Computed values

LAK on r2SCAN geometries predicts that an O atom (bonded to 2 In and 2 Ga; to 1 In and 2 Ga without the defect; 2.43 Å from the defect) at interstitial H (charge -1; as H on metal; nearest metals Ga at 1.6 Å, Ga at 2.3 Å, Ga at 2.4 Å, Ga at 2.8 Å and Ga at 3.0 Å) in non-crystalline In-Ga oxide of metal composition In:Ga = 1:5 (remark: such values missed their lab check; a learned potential made the glass; usually not the lowest form at this charge; the sign means little, as η is near 1) has a ¹⁷O QCC (C_Q) of -1.92 MHz.
r2SCAN with semicore states gives an O atom (bonded to 2 In and 2 Ga at 1.99 to 2.20 Å) in non-crystalline In-Ga oxide of metal composition In:Ga = 2:1 (pristine, quenched model 4) (remark: such values missed their lab check; a learned potential made the glass) a ¹⁷O QCC (C_Q) of -2.72 MHz.
LAK on r2SCAN geometries predicts that an O atom (bonded to 3 Ga and 1 Zn at 1.88 to 2.16 Å) in non-crystalline Ga-Zn oxide of metal composition Ga:Zn = 5:1 (pristine, quenched model 4) (remark: such values missed their lab check; a learned potential made the glass) has a ¹⁷O QCC (C_Q) of 2.25 MHz.
HSE06 on r2SCAN geometries gives an O atom (of a hydroxyl; neighbours In at 2.13 Å (which has 6 O), Ga at 2.20 Å (5 O), In at 2.25 Å (6 O); H at 0.974 Å; 0.97 Å from the defect) at interstitial H (charge +1; as a hydroxyl; nearest metals Ga at 2.2 Å, In at 2.6 Å, In at 2.6 Å, In at 2.7 Å and In at 2.7 Å) in non-crystalline In-Ga oxide of metal composition In:Ga = 3:1 (remark: such values missed their lab check; a learned potential made the glass) a ¹⁷O QCC (C_Q) of -5.89 MHz and a η (EFG) of 0.48.
LAK on r2SCAN geometries gives an O atom (bonded to 2 Ga and 2 Zn; 3.13 Å from the defect) at an O vacancy holding two H (charge +2; as one H on metal and a hydroxyl; the missing O was bonded to 1 Ga and 3 Zn; nearest metals Zn at 1.8 Å, Zn at 1.9 Å, Ga at 2.2 Å, Zn at 2.9 Å and Ga at 3.3 Å) in amorphous 1:3:2 indium-gallium-zinc oxide (remark: such values missed their lab check; a learned potential made the glass) a ¹⁷O QCC (C_Q) of 3.18 MHz.
r2SCAN meta-GGA gives an O atom (bonded to 2 In and 2 Zn; 3.30 Å from the defect) at an O vacancy holding two H (charge 0; as two H on metals; the missing O was bonded to 4 Zn; nearest metals Zn at 1.9 Å, Zn at 1.9 Å, Zn at 2.3 Å, Zn at 2.4 Å and Zn at 3.1 Å) in non-crystalline In-Zn oxide of metal composition In:Zn = 1:5 (remark: such values missed their lab check; a learned potential made the glass) a ¹⁷O QCC (C_Q) of -2.23 MHz and a η (EFG) of 0.31.
r2SCAN meta-GGA predicts that an O atom (bonded to 1 In and 2 Zn; 3.33 Å from the defect) at an O vacancy (charge 0; the missing O was bonded to 1 In and 2 Zn; nearest metals Zn at 1.6 Å, Zn at 1.7 Å, In at 1.8 Å, Zn at 2.8 Å and In at 3.0 Å) in amorphous 1:1:4 indium-gallium-zinc oxide (remark: such values missed their lab check; a learned potential made the glass; the sign means little, as η is near 1) has a ¹⁷O QCC (C_Q) of -3.38 MHz and a η (EFG) of 0.99.
HSE06 on r2SCAN geometries predicts that an O atom (of a hydroxyl; neighbours Zn at 1.89 Å (which has 2 O), Zn at 1.97 Å (4 O); H at 0.984 Å; 0.98 Å from the defect) at interstitial H (charge -1; as a hydroxyl; nearest metals Zn at 2.3 Å, Zn at 2.4 Å, Ga at 2.6 Å, Zn at 2.9 Å and Ga at 2.9 Å) in amorphous Ga-Zn oxide (Ga:Zn = 1:1) (remark: such values missed their lab check; a learned potential made the glass; metals trap two of the electrons; includes a lasting rearrangement of the glass) has a ¹⁷O QCC (C_Q) of -4.73 MHz and a η (EFG) of 0.28.